DFT results

| formula | space group | system | theory | remark | result |
|---|---|---|---|---|---|
| diamond cubic Si | #227 | B_Si-In_Si pair, net magnetization 0 μB (q = 0), 1 μB (q = -1) | HSE06 | the spin is unsure; such values missed their lab check | emission width at 0 K (electron capture at charge 0) 0.14 eV; emission width at 0 K (hole capture at charge -1) 0.09 eV |
| monoclinic HfO2 | #14 | Ti_i center, net magnetization 0 μB (q = +2), 1 μB (q = +1) | HSE06 | the spin is unsure; a lower electronic state was found; such values missed their lab check | emission width at 0 K (electron capture at charge +2) 0.49 eV |